Calculated properties

crystal; symmetry; system; functional; (1/ρ)(dρ/dT) of the phonon-limited resistivity at 300 K in r2SCAN with any SOC correction [% per K]
Sc6Sb5Te; P4/mmm, tetragonal; spin-orbit: if heavy; Ziman's formula (on r2SCAN's electron-phonon coupling, with PBEsol's spin-orbit correction); 0.367